| Crystal | Space group | System | Theory | Remark | Result |
|---|---|---|---|---|---|
| zinc oxide | - | F-for-O substitution next to the Zn vacancy, spin state with total moment 2 μB for defect charge +1 and 1 μB for defect charge 0 | hybrid DFT (HSE06) | - | transition level above valence band (+1/0) 0.37 eV; transition level below conduction band (+1/0) 2.17 eV |
| α-alumina | - | La-for-Al substitution next to an O self-interstitial, most stable geometry for each charge state | hybrid DFT (HSE06) | not checked against measurements | transition level above valence band (+1/0) 1.42 eV; pressure coefficient of the transition level's height above the valence band (+1/0) -3 meV/GPa; pressure coefficient of the transition level's depth below the conduction band (+1/0) 54 meV/GPa |
| monoclinic hafnium oxide | - | In-for-Hf substitution next to a Nb-for-Hf substitution, most stable geometry for each charge state | hybrid DFT (HSE06) | its two charges lie on unlike sites or axes; not checked against measurements | transition level above valence band (0/-1) 4.00 eV; pressure coefficient of the transition level's height above the valence band (0/-1) 17 meV/GPa; pressure coefficient of the transition level's depth below the conduction band (0/-1) -16 meV/GPa |
| sellaite (magnesium fluoride) | - | Fe interstitial defect | r²SCAN with HSE06 band edges | a lower state may be missing; less sure for a partly filled d or f shell; the host's gap may be too narrow; the guest may have taken a host atom's site | transition level above valence band (+1/-1) 8.06 eV; transition level below conduction band (+1/-1) 1.41 eV |
| aluminum nitride | - | Ga-for-Al substitution next to the Al vacancy, spin state with total moment 2 μB for defect charge -1 and 1 μB for defect charge -2 | DD-r²SCAN | - | transition level above valence band (-1/-2) 2.93 eV; transition level below conduction band (-1/-2) 3.72 eV |
| ordered Hf$_{0.5}$Zr$_{0.5}$O$_2$ | Pc, No. 7 | Au-for-Hf substitution, spin state with total moment 0 μB for defect charge -3 and 1 μB for defect charge -4 | DFT (r2SCAN) | it has rearranged away from the named sites; one charge is never the lowest (negative U); this method missed its lab check | transition level above valence band (-3/-4) 4.33 eV; transition level below conduction band (-3/-4) 0.14 eV |
| β-Ga2O3 | C2/m | Fe on Ga's site next to Sn on Ga's site, in its lowest form at each charge | hybrid DFT (HSE06) | not checked against measurements | transition level above valence band (+1/0) 3.32 eV; pressure coefficient of the transition level's height above the valence band (+1/0) 17 meV/GPa; pressure coefficient of the transition level's depth below the conduction band (+1/0) 29 meV/GPa |
| C-type dysprosium oxide | - | Rh-for-Dy substitution, Wyckoff 8a site, 6-fold coordinated by O, mean neighbour distance 2.28 Å | G₀W₀@r²SCAN + r²SCAN relaxation energies | less sure for a partly filled d or f shell; a charge may not be stable; an unsure finite-size correction; the host's gap may be too narrow; not converged with the cell's size; not checked against measurements | transition level above valence band (-3/-4) 5.53 eV |